{"formula": "WN2", "sg": "Fd-3m", "case": "V substituting for W, 25% V", "xc": "r²SCAN", "lattice constant a [Å]": 8.433, "mean distance from the doped site to its 4 nearest neighbours [Å]": 1.783, "change in volume per atom [%]": -2.487}
{"formula": "GaNi₁₄Ta", "sg": "P4/mmm, #123", "xc": "r²SCAN", "lattice constant a [Å]": 5.009, "lattice constant c [Å]": 7.050}